DFT results

* gaseous Rh(CH3C(O)O)F5: r2SCAN-D4//ωB97X-D3(BJ) (remark: the doublet is spin-contaminated, so the true gap may be twice this) doublet-minus-quartet energy 31.9 kJ mol⁻¹
* gaseous Co(acac)(OOH), acac: acetylacetonate: r2SCAN-D4//ωB97X-D3(BJ) doublet-minus-quartet energy 6.2 kJ mol⁻¹